Computed values

| crystal | symmetry | system | method | result |
|---|---|---|---|---|
| GaLaTe2 | Cmcm, No. 63 | - | r²SCAN | shear modulus μ 23 GPa; E-modulus 59 GPa |
| B6Co12Pr | R-3m, No. 166 | - | r²SCAN | average volume per atom 9.9 Å3/atom |
| CaIn2Te4 | R-3m | no spin | r2SCAN+rVV10 | ρ 5.81 g/cm3; cohesive energy (E_coh) 3.26 eV/atom |
| Ag16CrHg8O32Si7 | P1, No. 1 | - | r²SCAN | calculated VBM–CBM gap 0.58 eV |